DFT results

1. AuGeAs2 (C2/m), at 20 GPa: AM05 average volume per atom 16.4 Å³/atom
2. WMoSe2S2 (P1): r2SCAN+D3(BJ) hole effective mass m_h* harmonically averaged over directions 0.805 m_e, maximum zone-centre vibrational frequency of the computational cell 432.3 cm-1, ΔH_mix relative to WMoSe4 (Cm) and WMoS4 (Cm) -1.165 meV atom⁻¹